[RPBE//rev-vdW-DF2] *POF3 → *PF2O + *F over Mo(110) (remark: the top lies below the separated reactants or products): intrinsic activation energy of the surface step, from the adsorbed reactant = -0.01 eV, apparent activation barrier, referenced to the gas-phase reactant = -0.72 eV